Q: What does r²SCAN give for a (010) slab of monoclinic Hg2 Mg1 Se1 Te2 in Cm, No. 8 (4.5 Å thick film)?
A: The conduction band minimum below the vacuum level is 3.6 eV.

Q: What does r2SCAN+SOC give for neutral interstitial N in orthorhombic Al6 Ir5 Rh1 in Cmmm, No. 65 (36 atoms per supercell, pure elements as reference) (remark: doubtful: it includes the strain energy of another functional's geometry)?
A: The defect formation enthalpy ΔH_f is 3.5 eV.

Q: What does r²SCAN give for tetragonal Hf2 Ni1 Si2 in P4/mbm, No. 127?
A: The DOS within ~0.4 eV of E_F is 0.352 states/eV per atom.

Task: estimate the PBEsol+DMFT result for orthorhombic Ge6 Ta1 Ti2 in C222, No. 21.
Answer: maximum PM-phase persistent d-shell moment 0.089 μ_B, largest equal-time local magnetic moment of any d shell 1.631 μ_B and quasiparticle mass enhancement 1.083